DFT results

compound	system	method	remark	result
Si0.5Ge0.5(100), with OH on each dimer's Si and H on its Ge, on alternate sides of the row	Zr atom (in C8H25N4Zr; bonded to 4 N, and to O of the surface) of reacted Zr(NMe2)4 (turned into C8H25N4Zr (with H from the slab, on O)), coverage 0.82 per nm²	r²SCAN ΔSCF on r²SCAN+rVV10 geometries	not checked against measurements; one random arrangement of the alloy; other products may be lower; less sure for a transition metal in a compound	initial-state part of the Zr 3d5/2 shift (relative to Zr bonded to 4 N in gaseous Zr(NMe2)4) 0.79 eV
bare monoclinic ZrO2(-111)	surface Zr atom (bonded to 6 O, and to Co of the adsorbate; 1.1 Å below the adsorbate-free surface's top heavy atom) beside intact adsorbed CoCp(CO)2, coverage 0.75 per nm²	r²SCAN ΔSCF on r²SCAN+rVV10 geometries	its lab check passed, but had no case like this; less sure for a transition metal in a compound	Zr 3d5/2 initial-state shift vs. the substrate line 0.08 eV